Crystal; Symmetry; Case; Method; Remark; Calculated smallest valence-to-conduction band gap at the same k-point [eV]; measured
Ga2AsSb; Pmn21; (100) surface, 8.3 Å film; r2SCAN; -; 1.176; bulk GaAs0.5Sb0.5 (alloy, F-43m): band gap = 0.81 eV
LiTaCoGa; F-43m; -; HSE06; -; 1.998; -
HgZn3SSe3; Cm; (010) surface, 6.0 Å film; r2SCAN; -; 1.935; -
cubic CsBaIrH6 (110) surface; F-43m; 8.8 Å film; WC; -; 2.380; -
Cs2ThI6; P-3m1; -; PBEsol; -; 3.015; -
RaGaAs; P3m1; (11-20) surface, 13.1 Å film; HSE06; -; 0.810; -
monoclinic CaTlI3; P21/m; 2D sheet, 4 layers; HISS+SOC; -; 3.873; -
orthorhombic BiGaO3 (001) surface; Pnma; 10.8 Å film; N12-SX; doubtful: the cells may differ in a second way, such as a distortion that only some of them made, so their differences needn't come from the stated change; 3.749; -
rhombohedral CdS (11-20) surface; R3m; 6.2 Å film; r2SCAN; -; 2.378; bulk CdS (wurtzite, P63mc): band gap = 2.42 eV (at Γ)
monoclinic Sc6AlN7 (100) surface; C2/m; 9.8 Å film; HSE06; -; 2.152; -
orthorhombic Zn2CdTe3 (100) surface; Cmc21; 6.6 Å film; HISS; -; 3.333; -
rhombohedral KCaBr3 (11-20) surface; R-3; 7.6 Å film; r2SCAN; -; 5.022; -